Calculated properties

Crystal & Case & Theory & Remark & Minimum energy thermochemically required for the reaction at 0 K [eV] \\
\hline
the gas-phase dissociative ionization e⁻ + AlMe(PH3) → Al(PH3)⁺ + CH3 + 2 e⁻ & - & r2SCAN-D4//ωB97X-D3(BJ) & not checked against measurements & 8.16 \\
I⁻ formation from gaseous BClI by electron-induced ion-pair dissociation, leaving BCl⁺ & - & CCSD(T)//ωB97X-D3(BJ) & not checked against measurements & 8.75 \\
gas-phase electron-impact dissociative ionization e + CFClI → CFCl⁺ + I + 2e & - & CCSD(T)//ωB97X-D3(BJ) & not checked against measurements & 11.31 \\
gas-phase dissociative electron attachment e⁻ + AlH(NHMe) → Al(NHMe) + H⁻ & - & r2SCAN-D4//ωB97X-D3(BJ) & not checked against measurements & 1.34 \\
the gas-phase dissociative electron attachment e⁻ + MoMe(CO)3 → Mo(CO)3 + CH3⁻ & - & B2GP-PLYP-D3(BJ)//ωB97X-D3(BJ) & not checked against measurements & 1.58 \\
RuCl⁺ + CO + 2e⁻ channel in electron ionization of gas-phase RuCl(CO) & - & r2SCAN-D4//ωB97X-D3(BJ) & not checked against measurements; a ground state's spin is unsure & 10.33 \\
the gas-phase dissociative ionization e⁻ + CF3CH2 → CF3⁺ + CH2 + 2 e⁻ & parent molecule: 2,2,2-trifluoroethyl radical & B2GP-PLYP-D3(BJ)//ωB97X-D3(BJ) & not checked against measurements & 13.58 \\
gas-phase electron-impact dissociative ionization e + TeHCl → TeH⁺ + Cl + 2e & - & B2GP-PLYP-D3(BJ)//ωB97X-D3(BJ) & not checked against measurements & 11.39 \\
gas-phase dissociative electron attachment e⁻ + Ni(MeCp)H → Ni(MeCp)⁻ + H & - & B2GP-PLYP-D3(BJ)//ωB97X-D3(BJ) & not checked against measurements; a ground state's spin is unsure & 1.54 \\
gas-phase dissociative ionization e⁻ + HfMeF3 → HfMeF2 + F⁺ + 2 e⁻ & - & PBE0-D3(BJ)//ωB97X-D3(BJ) & not checked against measurements & 24.38 \\
the gas-phase dissociative electron attachment e⁻ + Si(OH)2(OEt)2 → Si(OH)(OEt)2 + OH⁻ & - & ωB97M-V//ωB97X-D3(BJ) & not checked against measurements & 4.24 \\
gas-phase dissociative ionization e⁻ + MoCl3(NMe2) → MoCl2(NMe2)⁺ + Cl + 2 e⁻ & - & B2GP-PLYP-D3(BJ)//ωB97X-D3(BJ) & not checked against measurements; spin-contaminated & 11.18 \\
gas-phase DEA reaction e⁻ + CrCl → Cr + Cl⁻ & - & r2SCAN-D4//ωB97X-D3(BJ) & not checked against measurements & 0.27 \\
reaction TaF$_{5}$(py)(g) + e⁻ → TaF$_{4}$(py)(g) + F⁻(g) & py: pyridine & PBE0-D3(BJ)//ωB97X-D3(BJ) & not checked against measurements & 2.93 \\
gas-phase dissociative electron attachment e⁻ + In(EtCp)Me2 → InMe2 + EtCp⁻ & - & B2GP-PLYP-D3(BJ)//ωB97X-D3(BJ) & not checked against measurements & 0.94 \\
gas-phase dissociative electron attachment e⁻ + TiMeCl3 → TiMeCl2⁻ + Cl & - & ωB97M-V//ωB97X-D3(BJ) & not checked against measurements; unsure, as CCSD(T) disagrees & 2.41 \\
gas-phase dissociative electron attachment e⁻ + SeMe(CF3) → Se(CF3)⁻ + CH3 & - & CCSD(T)//ωB97X-D3(BJ) & not checked against measurements & -0.15 \\
the gas-phase dissociative ionization e⁻ + SnCl2(NHMe2) → SnCl(NHMe2)⁺ + Cl + 2 e⁻ & - & PBE0-D3(BJ)//ωB97X-D3(BJ) & not checked against measurements & 10.14 \\
H⁻ formation from gaseous CF$_{3}$OCH$_{3}$ by electron-induced ion-pair dissociation, leaving CF$_{3}$OCH$_{2}$⁺ & parent molecule: methyl trifluoromethyl ether & PBE0-D3(BJ)//ωB97X-D3(BJ) & not checked against measurements & 11.72 \\
the gas-phase dissociative ionization e⁻ + SiClBr2I → SiClBr2⁺ + I + 2 e⁻ & - & PBE0-D3(BJ)//ωB97X-D3(BJ) & not checked against measurements & 10.73 \\
gas-phase ion-pair formation e⁻ + Au(PMe3) → Au⁻ + PMe3⁺ + e⁻ & - & PBE0-D3(BJ)//ωB97X-D3(BJ) & not checked against measurements & 6.97 \\
electron-attachment-induced dissociation of gaseous VBr into V⁻ and a neutral bromine atom & - & ωB97M-V//ωB97X-D3(BJ) & not checked against measurements; includes a large, rough spin-orbit shift & 3.14 \\
gas-phase dissociative ionization e⁻ + SbCl2(NHMe) → SbCl(NHMe) + Cl⁺ + 2 e⁻ & - & CCSD(T)//ωB97X-D3(BJ) & not checked against measurements & 16.40 \\
the gas-phase dissociative ionization e⁻ + WBr → W⁺ + Br + 2 e⁻ & - & r2SCAN-D4//ωB97X-D3(BJ) & not checked against measurements; includes a large, rough spin-orbit shift & 11.56 \\